First-principles data

tetragonal MgF2(101) with a monoclinic ZrO2(110) overlayer by r2SCAN+rVV10 with HSE06 band edges → VBO (ZrO2 − MgF2) 2.64 eV, CBO (ZrO2 − MgF2) -1.79 eV
cubic CaSe(100)/orthorhombic LaOS(201) interface by r2SCAN+rVV10 → work of separation 0.752 J/m2, shortest nearest-neighbour distance across the interface 2.24 Å, potential step due to the interface dipole -0.0849 eV
cubic intermetallic Ti3In (space group Pm-3m) by r2SCAN → bulk modulus B_0 102 GPa
orthorhombic Ru5Si3(110)/cubic InSb(110) interface by r2SCAN+rVV10 (remark: this method failed a lab check: work of separation) → work of separation 2.39 J/m2
hexagonal Co(0001)/rutile RuO2(100) interface by r2SCAN+rVV10 → work of separation 3.14 J/m2, shortest nearest-neighbour distance across the interface 1.91 Å
interface of PbTiO3 with CaHfO3, pseudomorphic on SrZr0.25Ti0.75O3(001) by a dielectric-dependent hybrid with spin–orbit coupling (remark: this method failed a lab check: barrier for electrons) → CBO (CaHfO3 − PbTiO3) 2.86 eV
rhombohedral Bi2Te3(0001) with a hexagonal BN(0001) overlayer by r2SCAN+rVV10 with HSE06 band edges → VBO (BN − Bi2Te3) -1.61 eV, CBO (BN − Bi2Te3) 3.64 eV
Pm-3m TiIr3(110) on P42/mnm ZnF2(110) by r2SCAN+rVV10 with HSE06 band edges (remark: this method failed a lab check: a barrier's change between two metals on one substrate) → Φ_Bn 1.87 eV, Φ_Bp 4.29 eV
In0.9375Ga0.0625As/Al0.25Ga0.75Sb on InAs(001) by HSE06 with spin–orbit coupling → CBO (Al0.25Ga0.75Sb − In0.9375Ga0.0625As) 1.11 eV, VBO (In0.9375Ga0.0625As − Al0.25Ga0.75Sb) -0.493 eV, calculated band gap of In0.9375Ga0.0625As 0.277 eV, calculated band gap of Al0.25Ga0.75Sb 0.898 eV
cubic RuAl(100)/cubic GaN(110) interface, lattice match 2 by r2SCAN+rVV10 → shortest nearest-neighbour distance across the interface 1.93 Å, potential step due to the interface dipole -0.133 eV
bilayer with ZrNBr on top of HgI2 by r2SCAN+rVV10 with HSE06 band edges (remark: this method failed a lab check: barrier for holes) → VBO (HgI2 − ZrNBr) 0.531 eV
α-Nd2S3(101) with a cubic NaBr(110) overlayer, lattice match 2 by r2SCAN+rVV10 with HSE06 band edges (remark: 4f levels left out) → VBO (NaBr − Nd2S3) -2.54 eV, CBO (NaBr − Nd2S3) 1.37 eV